First-principles data

| crystal | system | theory | remark | result |
|---|---|---|---|---|
| sapphire (alumina) | pair made of a La-on-Al substitution and a H interstitial defect, charge -1, C1 symmetry | RPBE at r²SCAN's lattice | - | mean bond length d_H–Al from the defect H to its 2 nearest Al atoms (80-atom host supercell, 1×1×1 k-mesh) 1.711 Å |
| AlN (aluminum nitride) | pair made of a Sc-on-Al substitution and a H interstitial defect, charge -1, Cs symmetry | RPBE at r²SCAN's lattice | - | average distance between the defect H atom and 2 neighboring Al atoms 1.786 Å |
| rhombohedral lanthanum aluminate | pair made of an O vacancy and a H interstitial defect, charge +1, C2 symmetry | r2SCAN meta-GGA | the H fills the vacancy | mean bond length d_H–Al from the defect H to its 2 nearest Al atoms (80-atom host supercell, 1×1×1 k-mesh) 1.999 Å; total spin magnetic moment 0 μB |